Simulation summary

Compound & Symmetry & Case & Method & Remark & Result \\
\hline
monoclinic Ni$_3$Pd$_2$PtMnFe & Pm & - & HSE06 & doubtful: the cell isn't fully relaxed & electronic density of states near the Fermi level (within about 0.2 eV) 0.290 states/eV per atom; spin polarization near E$_F$ -19.52 %; largest single-site spin moment (m$_{max}$) 4.297 μ_B \\
hexagonal Ni$_7$Ge (nickel germanide) & P$\bar{6}$m2 & (0001) in-plane biaxial strain of +3.6%, no out-of-plane cell relaxation & rVV10 & - & electronic density of states near the Fermi level (within about 0.2 eV) 1.695 states/eV per atom; spin polarization near E$_F$ -69.20 %; largest single-site spin moment (m$_{max}$) 0.686 μ_B; strain energy per atom 35.52 meV per atom; mean in-plane stress σ$_∥$ (positive = tensile) 12.43 GPa \\
monoclinic PtTa$_2$Te$_6$ (platinum tantalum telluride) & C2/m & pressure: 0.5 GPa & r2SCAN+D3(BJ) & - & electronic density of states near the Fermi level (within about 0.2 eV) 0.423 states/eV per atom \\
orthorhombic ZrTa$_3$Sn$_2$ intermetallic & Fmm2 & - & PBEsol & - & electronic density of states near the Fermi level (within about 0.2 eV) 0.699 states/eV per atom \\
Zr4CoNi & I422 & - & HSE12 & - & electronic density of states near the Fermi level (within about 0.2 eV) 0.641 states/eV per atom; c$_{11}$ 163.6 GPa; c$_{12}$ 167.0 GPa; c$_{13}$ 76.58 GPa; c$_{33}$ 167.6 GPa; c$_{44}$ 29.36 GPa \\
tetragonal La$_2$MnIr$_3$P$_4$ (lanthanum manganese iridium phosphide) & P$\bar{4}$m2 & - & HISS & - & electronic density of states near the Fermi level (within about 0.2 eV) 0.256 states/eV per atom \\
hexagonal BaCuSi (barium copper silicide) & P6$_3$/mmc & - & HSE06 & - & electronic density of states near the Fermi level (within about 0.2 eV) 0.477 states/eV per atom \\
Nb5Se4 & I4/m & +1.5% uniaxial strain along [100] & PBEsol & - & electronic density of states near the Fermi level (within about 0.2 eV) 0.528 states/eV per atom; strain energy per atom 1.122 meV per atom; uniaxial normal stress (compression negative) 1.419 GPa \\
orthorhombic AgZn$_5$ intermetallic & Cmmm & (001)-plane biaxial strain: -1.2% & vdW-DF-cx & - & electronic density of states near the Fermi level (within about 0.2 eV) 0.293 states/eV per atom \\
hexagonal Ba$_4$Pt$_2$AuZn intermetallic & P$\bar{6}$m2 & - & r²SCAN & doubtful: the average over energy may be far from the value at the Fermi level itself, and can even change the other way & electronic density of states near the Fermi level (within about 0.2 eV) 0.682 states/eV per atom \\
tetragonal WRu$_8$ intermetallic & I4/mmm & - & vdW-DF3-opt1 & - & electronic density of states near the Fermi level (within about 0.2 eV) 1.113 states/eV per atom \\
cubic Laves phase Pd$_2$Ca & - & - & r²SCAN & - & electronic density of states near the Fermi level (within about 0.2 eV) 0.505 states/eV per atom \\
Ni2AuBi & F-43m & - & LDA & - & electronic density of states near the Fermi level (within about 0.2 eV) 0.763 states/eV per atom; mean Fermi velocity ⟨v$_F$⟩ 3.941 10⁵ m/s \\
Sn3CdS4 & Pm-3m & -2.4% biaxial strain in the (001) plane & r²SCAN & - & electronic density of states near the Fermi level (within about 0.2 eV) 0.129 states/eV per atom; strain energy per atom 14.68 meV per atom; mean in-plane stress σ$_∥$ (positive = tensile) -4.245 GPa \\
monoclinic Y$_2$Zn$_2$Cu intermetallic & C2/m & - & HSE06 & - & electronic density of states near the Fermi level (within about 0.2 eV) 0.506 states/eV per atom \\
B2 VRu & Pm-3m & +1.2% uniaxial strain along [111] & WC & - & electronic density of states near the Fermi level (within about 0.2 eV) 1.677 states/eV per atom; mean Fermi velocity ⟨v$_F$⟩ 2.991 10⁵ m/s \\
PbCu$_2$Dy & #225 & - & LDA & - & electronic density of states near the Fermi level (within about 0.2 eV) 1.929 states/eV per atom; mean Fermi velocity ⟨v$_F$⟩ 1.394 10⁵ m/s; spin polarization near E$_F$ -82.26 %; largest single-site spin moment (m$_{max}$) 5.062 μ_B \\
monoclinic Hf$_3$SSe$_3$Te$_2$ & Cm & [010] axis strained uniaxially by -2.25% & rev-vdW-DF2 & - & electronic density of states near the Fermi level (within about 0.2 eV) 0.165 states/eV per atom; strain energy per atom 3.619 meV per atom; uniaxial normal stress (compression negative) -1.879 GPa \\
YNiLi & Pmma & - & PBEsol & - & electronic density of states near the Fermi level (within about 0.2 eV) 0.764 states/eV per atom \\
Sr2Zr2N5 & P4/mmm & - & LDA (VWN) & - & electronic density of states near the Fermi level (within about 0.2 eV) 0.571 states/eV per atom \\
LaTeSe2O & P4/nmm & +2.25% biaxial strain in the (001) plane, other dimensions held & HSE06 & - & electronic density of states near the Fermi level (within about 0.2 eV) 0.138 states/eV per atom \\
tetragonal Ni$_2$Ce$_3$B$_2$N$_3$ & I4/mmm & (001)-plane biaxial strain: -1% & HISS & - & electronic density of states near the Fermi level (within about 0.2 eV) 0.482 states/eV per atom \\
Fe3Ge2 & R-3m & spins up-up-down & r²SCAN & - & electronic density of states near the Fermi level (within about 0.2 eV) 0.654 states/eV per atom; spin polarization near E$_F$ -8.62 %; largest single-site spin moment (m$_{max}$) 2.482 μ_B \\
cubic CePt$_4$In intermetallic & F$\bar{4}$3m & (001)-plane biaxial strain: +2% & PBEsol & - & electronic density of states near the Fermi level (within about 0.2 eV) 0.827 states/eV per atom; strain energy per atom 10.20 meV per atom; mean in-plane stress σ$_∥$ (positive = tensile) 4.296 GPa \\
cubic ZnO (zinc oxide) & Pm$\bar{3}$m & - & r²SCAN & - & electronic density of states near the Fermi level (within about 0.2 eV) 0.043 states/eV per atom \\
TaCo2 & Fd-3m & +1.5% biaxial strain in the (001) plane, other dimensions held & PBEsol & - & electronic density of states near the Fermi level (within about 0.2 eV) 1.422 states/eV per atom; spin polarization near E$_F$ -20.38 %; largest single-site spin moment (m$_{max}$) 0.353 μ_B; strain energy per atom 10.22 meV per atom; mean in-plane stress σ$_∥$ (positive = tensile) 8.589 GPa \\
trigonal Ti$_3$S$_4$Se$_2$ & P3m1 & in the unit cell of W$_3$S$_4$Se$_2$ & r2SCAN+D3(BJ) & - & electronic density of states near the Fermi level (within about 0.2 eV) 0.252 states/eV per atom \\
tetragonal HfTi$_5$Ga$_4$ intermetallic & P4/m & - & WC & - & electronic density of states near the Fermi level (within about 0.2 eV) 1.119 states/eV per atom \\
monoclinic Sb$_2$Ga$_2$Se$_3$Te$_3$ & P2/m & - & HSE06+D3(BJ) & - & electronic density of states near the Fermi level (within about 0.2 eV) 0.288 states/eV per atom \\
V2MoGe & Ama2 & - & r²SCAN & - & electronic density of states near the Fermi level (within about 0.2 eV) 0.557 states/eV per atom \\
tetragonal Sr$_2$Zn$_4$Ga$_3$Sn intermetallic & P$\bar{4}$m2 & - & r²SCAN & - & electronic density of states near the Fermi level (within about 0.2 eV) 0.341 states/eV per atom \\
CaLiSb2 & I4/mmm & - & PBEsol & - & electronic density of states near the Fermi level (within about 0.2 eV) 0.514 states/eV per atom \\